Computed values

* rhombohedral VGa3O7 (space group No. 160), p-type conduction: HSE06+SOC Seebeck coefficient at room temperature and a carrier concentration of 1e+18 cm⁻³ 686 μV/K, Seebeck coefficient at room temperature and a carrier concentration of 1e+19 cm⁻³ 488 μV/K, Seebeck coefficient at room temperature and a carrier concentration of 1e+20 cm⁻³ 292 μV/K, Seebeck coefficient at room temperature and a carrier concentration of 1e+21 cm⁻³ 116 μV/K
* cubic InBiBa2O6 (space group No. 225), p-type conduction: r2SCAN+SOC (remark: The undoped crystal's own electrons and holes change the coefficient by 10 μV/K or more up to 10¹⁹ per cm³ at 300 K, up to 10²⁰ at 600 K and up to 10²¹ at 900 K, and the second set's often at heavier doping and lower temperature too. Those values, of which some even have their sign reversed, hang on the gap, and on giving electrons and holes the same relaxation time. r2SCAN usually makes a gap too narrow. HSE06 gives these bands a gap of 0.89 eV) Seebeck coefficient at room temperature and a carrier concentration of 1e+18 cm⁻³ -116 μV/K, Seebeck coefficient at room temperature and a carrier concentration of 1e+19 cm⁻³ 181 μV/K, Seebeck coefficient at room temperature and a carrier concentration of 1e+20 cm⁻³ 346 μV/K, Seebeck coefficient at room temperature and a carrier concentration of 1e+21 cm⁻³ 171 μV/K
* orthorhombic TiLaAsO2 (space group No. 63), p-type conduction: r2SCAN+SOC (remark: The undoped crystal's own electrons and holes change the coefficient by 10 μV/K or more up to 10¹⁹ per cm³ at 300 K, up to 10²⁰ at 600 K and up to 10²⁰ at 900 K, and the second set's often at heavier doping and lower temperature too. Those values, of which some even have their sign reversed, hang on the overlap, and on giving electrons and holes the same relaxation time. r2SCAN can close a real gap. HSE06 gives these bands a gap of 0.04 eV) Seebeck coefficient at room temperature and a carrier concentration of 1e+18 cm⁻³ -28 μV/K, Seebeck coefficient at room temperature and a carrier concentration of 1e+19 cm⁻³ 1 μV/K, Seebeck coefficient at room temperature and a carrier concentration of 1e+20 cm⁻³ 46 μV/K
* tetragonal NbTbBa2O6 (space group No. 87), p-type conduction: DFT-HSE06 Seebeck coefficient at room temperature and a carrier concentration of 1e+18 cm⁻³ 776 μV/K, Seebeck coefficient at room temperature and a carrier concentration of 1e+19 cm⁻³ 578 μV/K, Seebeck coefficient at room temperature and a carrier concentration of 1e+20 cm⁻³ 380 μV/K, Seebeck coefficient at room temperature and a carrier concentration of 1e+21 cm⁻³ 184 μV/K
* monoclinic LiOH·H2O (space group No. 12), conduction-band electrons: r2SCAN+SOC Seebeck coefficient at room temperature and a carrier concentration of 1e+18 cm⁻³ -418 μV/K, Seebeck coefficient at room temperature and a carrier concentration of 1e+19 cm⁻³ -226 μV/K, Seebeck coefficient at room temperature and a carrier concentration of 1e+20 cm⁻³ -76 μV/K
* monoclinic Mg2AsPO7 (space group No. 8), conduction-band electrons: HSE06+SOC Seebeck coefficient at room temperature and a carrier concentration of 1e+18 cm⁻³ -400 μV/K, Seebeck coefficient at room temperature and a carrier concentration of 1e+19 cm⁻³ -209 μV/K, Seebeck coefficient at room temperature and a carrier concentration of 1e+20 cm⁻³ -67 μV/K
* β-tridymite SiO2, p-type conduction: r2SCAN+SOC Seebeck coefficient at room temperature and a carrier concentration of 1e+18 cm⁻³ 762 μV/K, Seebeck coefficient at room temperature and a carrier concentration of 1e+19 cm⁻³ 564 μV/K, Seebeck coefficient at room temperature and a carrier concentration of 1e+20 cm⁻³ 366 μV/K, Seebeck coefficient at room temperature and a carrier concentration of 1e+21 cm⁻³ 170 μV/K
* tetragonal Al4C2SeS (space group No. 82), p-type conduction: HSE06+SOC Seebeck coefficient at room temperature and a carrier concentration of 1e+18 cm⁻³ 577 μV/K, Seebeck coefficient at room temperature and a carrier concentration of 1e+19 cm⁻³ 383 μV/K, Seebeck coefficient at room temperature and a carrier concentration of 1e+20 cm⁻³ 210 μV/K, Seebeck coefficient at room temperature and a carrier concentration of 1e+21 cm⁻³ 90 μV/K
* monoclinic GeP (space group No. 12), p-type conduction: r2SCAN+SOC (remark: The undoped crystal's own electrons and holes change the coefficient by 10 μV/K or more up to 10¹⁹ per cm³ at 900 K, and the second set's often at heavier doping and lower temperature too. Those values hang on the gap, and on giving electrons and holes the same relaxation time. r2SCAN usually makes a gap too narrow. HSE06 gives these bands a gap of 1.10 eV) Seebeck coefficient at room temperature and a carrier concentration of 1e+18 cm⁻³ 467 μV/K, Seebeck coefficient at room temperature and a carrier concentration of 1e+19 cm⁻³ 273 μV/K, Seebeck coefficient at room temperature and a carrier concentration of 1e+20 cm⁻³ 109 μV/K, Seebeck coefficient at room temperature and a carrier concentration of 1e+21 cm⁻³ 17 μV/K
* D024 Pt3Hf, conduction-band electrons: r2SCAN+SOC (remark: The undoped crystal's own electrons and holes change the coefficient by 10 μV/K or more up to 10²¹ per cm³ at 300 K, up to 10²¹ at 600 K and up to 10²¹ at 900 K, and the second set's often at heavier doping and lower temperature too. Those values hang on the overlap, and on giving electrons and holes the same relaxation time. HSE06 gives these bands no gap) Seebeck coefficient at room temperature and a carrier concentration of 1e+18 cm⁻³ -7 μV/K, Seebeck coefficient at room temperature and a carrier concentration of 1e+19 cm⁻³ -7 μV/K, Seebeck coefficient at room temperature and a carrier concentration of 1e+20 cm⁻³ -7 μV/K, Seebeck coefficient at room temperature and a carrier concentration of 1e+21 cm⁻³ -8 μV/K
* monoclinic C10H10LiNO3 (space group No. 5), conduction-band electrons: r2SCAN+SOC Seebeck coefficient at room temperature and a carrier concentration of 1e+18 cm⁻³ -733 μV/K, Seebeck coefficient at room temperature and a carrier concentration of 1e+19 cm⁻³ -534 μV/K, Seebeck coefficient at room temperature and a carrier concentration of 1e+20 cm⁻³ -335 μV/K, Seebeck coefficient at room temperature and a carrier concentration of 1e+21 cm⁻³ -126 μV/K
* trigonal SnTi2O6 (space group No. 162), p-type conduction: HSE06+SOC Seebeck coefficient at room temperature and a carrier concentration of 1e+18 cm⁻³ 646 μV/K, Seebeck coefficient at room temperature and a carrier concentration of 1e+19 cm⁻³ 448 μV/K, Seebeck coefficient at room temperature and a carrier concentration of 1e+20 cm⁻³ 250 μV/K, Seebeck coefficient at room temperature and a carrier concentration of 1e+21 cm⁻³ 80 μV/K
* CaZnAsF (space group P4/nmm), electrons: r2SCAN+SOC Seebeck coefficient at room temperature and a carrier concentration of 1e+18 cm⁻³ -367 μV/K, Seebeck coefficient at room temperature and a carrier concentration of 1e+19 cm⁻³ -183 μV/K, Seebeck coefficient at room temperature and a carrier concentration of 1e+20 cm⁻³ -65 μV/K
* triclinic Ti2Ba5N6 (space group No. 2), conduction-band electrons: r2SCAN+SOC Seebeck coefficient at room temperature and a carrier concentration of 1e+18 cm⁻³ -507 μV/K, Seebeck coefficient at room temperature and a carrier concentration of 1e+19 cm⁻³ -311 μV/K, Seebeck coefficient at room temperature and a carrier concentration of 1e+20 cm⁻³ -134 μV/K, Seebeck coefficient at room temperature and a carrier concentration of 1e+21 cm⁻³ -32 μV/K
* SrPdTeO6 (space group P312), electrons: HSE06+SOC Seebeck coefficient at room temperature and a carrier concentration of 1e+18 cm⁻³ -682 μV/K, Seebeck coefficient at room temperature and a carrier concentration of 1e+19 cm⁻³ -484 μV/K, Seebeck coefficient at room temperature and a carrier concentration of 1e+20 cm⁻³ -290 μV/K, Seebeck coefficient at room temperature and a carrier concentration of 1e+21 cm⁻³ -124 μV/K
* orthorhombic In6Ba4O13 (space group No. 45), conduction-band electrons: HSE06+SOC Seebeck coefficient at room temperature and a carrier concentration of 1e+18 cm⁻³ -338 μV/K, Seebeck coefficient at room temperature and a carrier concentration of 1e+19 cm⁻³ -155 μV/K, Seebeck coefficient at room temperature and a carrier concentration of 1e+20 cm⁻³ -42 μV/K
* tetragonal Ca2Ba2Sb2S (space group No. 139), p-type conduction: r2SCAN+SOC (remark: The undoped crystal's own electrons and holes change the coefficient by 10 μV/K or more up to 10¹⁹ per cm³ at 900 K, and the second set's often at heavier doping and lower temperature too. Those values hang on the gap, and on giving electrons and holes the same relaxation time. r2SCAN usually makes a gap too narrow. HSE06 gives these bands a gap of 0.88 eV) Seebeck coefficient at room temperature and a carrier concentration of 1e+18 cm⁻³ 423 μV/K, Seebeck coefficient at room temperature and a carrier concentration of 1e+19 cm⁻³ 239 μV/K, Seebeck coefficient at room temperature and a carrier concentration of 1e+20 cm⁻³ 106 μV/K, Seebeck coefficient at room temperature and a carrier concentration of 1e+21 cm⁻³ 18 μV/K
* hexagonal PrO3H3 (space group No. 176), p-type conduction: DFT-HSE06 Seebeck coefficient at room temperature and a carrier concentration of 1e+18 cm⁻³ 537 μV/K, Seebeck coefficient at room temperature and a carrier concentration of 1e+19 cm⁻³ 340 μV/K, Seebeck coefficient at room temperature and a carrier concentration of 1e+20 cm⁻³ 159 μV/K, Seebeck coefficient at room temperature and a carrier concentration of 1e+21 cm⁻³ 60 μV/K
* rhombohedral Sr7SnB6O18 (space group No. 148), conduction-band electrons: r2SCAN+SOC Seebeck coefficient at room temperature and a carrier concentration of 1e+18 cm⁻³ -436 μV/K, Seebeck coefficient at room temperature and a carrier concentration of 1e+19 cm⁻³ -243 μV/K, Seebeck coefficient at room temperature and a carrier concentration of 1e+20 cm⁻³ -87 μV/K, Seebeck coefficient at room temperature and a carrier concentration of 1e+21 cm⁻³ -17 μV/K
* monoclinic ZrLi2F6 (space group No. 15), conduction-band electrons: HSE06+SOC (remark: The electrons are so heavy that they may hop rather than move in bands, which the calculation assumes) Seebeck coefficient at room temperature and a carrier concentration of 1e+18 cm⁻³ -781 μV/K, Seebeck coefficient at room temperature and a carrier concentration of 1e+19 cm⁻³ -582 μV/K, Seebeck coefficient at room temperature and a carrier concentration of 1e+20 cm⁻³ -384 μV/K, Seebeck coefficient at room temperature and a carrier concentration of 1e+21 cm⁻³ -185 μV/K
* GaTiSbO6 (space group P42nm), holes: HSE06+SOC Seebeck coefficient at room temperature and a carrier concentration of 1e+18 cm⁻³ 546 μV/K, Seebeck coefficient at room temperature and a carrier concentration of 1e+19 cm⁻³ 349 μV/K, Seebeck coefficient at room temperature and a carrier concentration of 1e+20 cm⁻³ 163 μV/K, Seebeck coefficient at room temperature and a carrier concentration of 1e+21 cm⁻³ 43 μV/K
* tetragonal AlZn2CuTe4 (space group No. 121), p-type conduction: HSE06+SOC Seebeck coefficient at room temperature and a carrier concentration of 1e+18 cm⁻³ 453 μV/K, Seebeck coefficient at room temperature and a carrier concentration of 1e+19 cm⁻³ 261 μV/K, Seebeck coefficient at room temperature and a carrier concentration of 1e+20 cm⁻³ 101 μV/K, Seebeck coefficient at room temperature and a carrier concentration of 1e+21 cm⁻³ 32 μV/K
* tetragonal WZnMg2N4 (space group No. 121), conduction-band electrons: HSE06+SOC Seebeck coefficient at room temperature and a carrier concentration of 1e+18 cm⁻³ -472 μV/K, Seebeck coefficient at room temperature and a carrier concentration of 1e+19 cm⁻³ -275 μV/K, Seebeck coefficient at room temperature and a carrier concentration of 1e+20 cm⁻³ -103 μV/K, Seebeck coefficient at room temperature and a carrier concentration of 1e+21 cm⁻³ -23 μV/K
* orthorhombic Ti3SrBa2O9 (space group No. 35), conduction-band electrons: r2SCAN+SOC Seebeck coefficient at room temperature and a carrier concentration of 1e+18 cm⁻³ -528 μV/K, Seebeck coefficient at room temperature and a carrier concentration of 1e+19 cm⁻³ -332 μV/K, Seebeck coefficient at room temperature and a carrier concentration of 1e+20 cm⁻³ -155 μV/K, Seebeck coefficient at room temperature and a carrier concentration of 1e+21 cm⁻³ -34 μV/K